Computed values

Calculations on the point defect C_Al in alpha-Al2O3 [R-3c, No. 167] with HSE (remark: shallow levels aren't counted) yield a max. stable charge state of 3 e.